Simulation summary

Compound & Space group & Method & Result \\
\hline
film of Ni$_{3}$N(0001) [P6$_{3}$22] on In$_{6}$S$_{7}$(001) [P2$_{1}$/m] & - & r2SCAN+rVV10 & shortest distance across 2.09 Å; interface dipole 0.629 eV \\
Y$_{5}$Al$_{2}$Bi$_{2}$ & Cmce & GGA-PBEsol & bulk modulus 62 GPa \\